| Compound | Symmetry | Method | Result |
|---|---|---|---|
| CaFe4O6 | Cmcm | r2SCAN+U | hole mass along the b-axis 15 m₀ |
| tetragonal Y5Pd4Pt | No. 123 | DFT (r2SCAN) | 450 nm reflectance 34 %; 550 nm reflectance 47 %; 633 nm reflectance 59 %; 650 nm reflectance 60 % |
| rhombohedral Y3MnRh8 | No. 160 | DFT (r2SCAN) | first-neighbor distance r(Rh–Rh) 2.60 Å; minimum Mn–Rh interatomic distance 2.97 Å; minimum Y–Rh interatomic distance 2.97 Å |
| monoclinic HgPuO4 | No. 14 | r2SCAN shifted to the HSE06 gap | refractive index n (λ → ∞) 2.18; high-frequency dielectric constant ε∞ 4.75; refractive index at 589 nm 2.29; long-wavelength birefringence 0.445; birefringence at 589 nm 0.512; direct absorption edge (α = 1 μm⁻¹) 2.64 eV |
| C4H6N2O | Fdd2 | r2SCAN+rVV10 | hole mass along the b-axis 2.1 m₀; hole effective mass along [001] 3.5 m₀; hole effective mass along the a axis 3.8 m₀ |
| orthorhombic Bi2MnIrO8 | No. 65 | r2SCAN+U | free-carrier plasma frequency 1.81 eV; Fermi-surface rms average of vF 2.56 ×10⁵ m/s; ρ·λ 45.6 ×10⁻¹⁶ Ω m²; min. plasma freq. 1.27 eV; maximum plasma frequency 2.14 eV; ρ0λ along the best axis 31.1 ×10⁻¹⁶ Ω m² |
| tetragonal LaFeBC | No. 129 | DFT (r2SCAN) | product of resistivity and electron mean free path along the least favourable axis 88.6 ×10⁻¹⁶ Ω m² |
| orthorhombic Nb5Rh6Sn | No. 65 | DFT (r2SCAN) | minimum Nb–Rh interatomic distance 2.76 Å; minimum Rh–Sn interatomic distance 2.78 Å |